Task: estimate the B3LYP-D4/C-PCM result for the first transition state in the aqueous oxidation of the Si-Si bond of SiH(NH2)2-SiH3 (a cluster model of silicon-rich nitride) by HO2⁻ (3 further explicit waters, etchant at 1 mol/L, multistep oxidation; at this point: Si-O forms).
Answer: r(Si–Si_leaving) 2.342 Å, modulus of the imaginary frequency ω_i 72 1/cm, Si···O distance for the bond being formed 2.599 Å and entering group–reaction centre–leaving group angle 77 degrees